Computed values

PBE predicts that the (100) surface of AlGa<sub>2</sub>As<sub>3</sub> (Imm2) (6.0-Å-thick slab) (remark: doubtful: it includes the strain energy of another functional's geometry) has a surface energy of 0.65 J/m².

WC gives the point defect As<sub>Si</sub> in NiBe<sub>4</sub>Si (F-43m) (1 out of 8) (remark: doubtful: it includes the strain energy of another functional's geometry) a substitution energy of 1.26 eV.